Calculated properties

Crystal & Symmetry & Case & Method & Remark & Result \\
\hline
Fe4Se3S3 & R32, No. 155 & - & v2-sregTM & - & density of states within about 0.4 eV of the Fermi level 0.774 states/eV per atom; spin polarisation near the Fermi level -33.16 %; largest spin moment on one atom 0.655 μB \\
TiWCo4 & P-6m2 & - & r2SCAN & - & density of states within about 0.4 eV of the Fermi level 1.187 states/eV per atom; spin polarisation near the Fermi level -22.44 %; largest spin moment on one atom 1.581 μB \\
LaIr3Ni2 & P6/mmm, No. 191 & neutral La-on-Ni antisite, periodic cell with 36 atoms & BEEF-vdW & - & density of states within about 0.4 eV of the Fermi level 0.893 states/eV per atom \\
RbPd2F5 & Imma, No. 74 & neutral vacant Rb site, periodic cell with 32 atoms & r2SCAN & - & density of states within about 0.4 eV of the Fermi level 0.500 states/eV per atom \\
La3Pd5Si & C2/m, No. 12 & - & WC & - & density of states within about 0.4 eV of the Fermi level 0.529 states/eV per atom \\
ZrPtPdIn & F-43m, No. 216 & - & r2SCAN-L & - & density of states within about 0.4 eV of the Fermi level 0.576 states/eV per atom \\
Ba5Pd2Au & Fmmm, No. 69 & neutral vacant Pd site, periodic cell with 32 atoms & r2SCAN & - & density of states within about 0.4 eV of the Fermi level 0.767 states/eV per atom \\
Cs2AuCdO & P-1, No. 2 & neutral vacant Cs site (3-fold site), periodic cell with 30 atoms & PBEsol & - & density of states within about 0.4 eV of the Fermi level 0.157 states/eV per atom \\
NbRh3 & Pm-3m, No. 221 & - & mBEEF & - & density of states within about 0.4 eV of the Fermi level 0.509 states/eV per atom \\
D03 triiron aluminide & - & substitutional Co on the Al site, sublattice concentration 1/8 & EV93 & - & density of states within about 0.4 eV of the Fermi level 0.828 states/eV per atom; spin polarisation near the Fermi level -39.72 %; net spin moment of the cell 52.18 μB; largest spin moment on one atom 2.388 μB \\
TaFePt14 & P4/mmm, No. 123 & neutral interstitial C atom, periodic cell with 32 atoms & r2SCAN & - & density of states within about 0.4 eV of the Fermi level 0.790 states/eV per atom; spin polarisation near the Fermi level -3.79 %; net spin moment of the cell 9.902 μB; largest spin moment on one atom 3.598 μB \\
Au12CuIn3 & Amm2 & - & r2SCAN & - & density of states within about 0.4 eV of the Fermi level 0.294 states/eV per atom \\
ditantalum silicide & I4/mcm, No. 140 & substitutional Ag on the Si site, sublattice concentration 1/8 & r2SCAN+SOC & - & density of states within about 0.4 eV of the Fermi level 0.530 states/eV per atom \\
Ti6Ir7Al16 & Fm-3m & Zn substituting for Al (13-fold site), 1 in 16 & r2SCAN+D3(BJ)-ATM+SOC & doubtful & density of states within about 0.4 eV of the Fermi level 0.541 states/eV per atom \\
LaIr2CoAl4 & R-3m, No. 166 & substitutional Rh on the Ir site, sublattice concentration 1/8 & r2SCAN-L & - & density of states within about 0.4 eV of the Fermi level 0.432 states/eV per atom \\
MnSn2SbO8 & Cmmm & Bi substituting for Sn, 1 in 4 & PBEsol+U & - & density of states within about 0.4 eV of the Fermi level 0.111 states/eV per atom; spin polarisation near the Fermi level 34.73 %; net spin moment of the cell 7.388 μB; largest spin moment on one atom 3.893 μB \\